Cd-Nb-Au compound CdNbAu2 (P4/mmm) / DFT-r2SCAN / density of states within about 0.2 eV of the Fermi level: 0.602 states/eV per atom / mean Fermi velocity: 6.142 10⁵ m/s
Cd2GeSe4 (I-42m) / MACE-MPA-0 (machine-learned potential) / lowest optical phonon at the zone centre (negative if imaginary): 49.96 cm⁻¹